First-principles data

1. CrB-type SiZr, ε_biax = +3% in the (010) plane: MACE-MPA-0 (machine-learned potential) strain energy Es 31.83 meV per atom, average in-plane normal stress (+ tensile, − compressive) 8.898 GPa
2. CoHfP2Ru [I-4m2]: PET-OMat-S (machine-learned potential) C44 53.53 GPa, Poisson's ratio from the Hill-averaged bulk and shear moduli 0.348, longitudinal acoustic velocity (polycrystalline average) 5.517 km s⁻¹, transverse sound velocity vt of the polycrystalline aggregate 2.664 km s⁻¹, θD from the mean sound velocity 373.1 K
3. Cl2F4FrRu [P-1]: DFT-HSE06 (remark: not the ground state) V/N 24.6 Å^3/atom
4. In4SSe3 [R3m], uniaxial strain ∥ [11-20]: +1%, transverse dimensions constant: MACE-MPA-0+D3(BJ) (machine-learned potential) lowest zone-center optical phonon frequency (negative if imaginary) 17.09 cm-1
5. AlGaIn2P3Sb [Cm]: LC-ωPBE (remark: without LO-TO splitting) highest-frequency Γ mode without LO–TO splitting 415 cm-1
6. Hf2NbS12V5 [P1], ε_biax = +1.2% in the (001) plane: MACE-MPA-0 (machine-learned potential) (remark: without LO-TO splitting) highest-frequency Γ mode without LO–TO splitting 386 cm-1
7. Al2GaN4Y [Cm]: DFT-r2SCAN hole conductivity effective mass (directional harmonic mean) 1.632 m₀, isotropic shear modulus μ (Hill approximation) 61.14 GPa, polycrystalline Young's modulus (Hill) 163.3 GPa, Poisson's ratio from the Hill-averaged bulk and shear moduli 0.336, longitudinal acoustic velocity (polycrystalline average) 7.440 km s⁻¹
8. LaRhSi [P4/nmm]: SevenNet-0 (machine-learned potential) V/N 21.2 Å^3/atom